First-principles data

4H-SiC (P63mc), Al on Si's site, in its lowest form at each charge by DFT-r2SCAN (remark: not checked against measurements) => lowest principal value of the elastic dipole (positive if it expands the crystal) (charge -1, Fermi level at the valence band top) 3.8 eV, middle principal value of the elastic dipole (positive if it expands the crystal) (charge -1, Fermi level at the valence band top) 3.8 eV, highest principal value of the elastic dipole (positive if it expands the crystal) (charge -1, Fermi level at the valence band top) 7.8 eV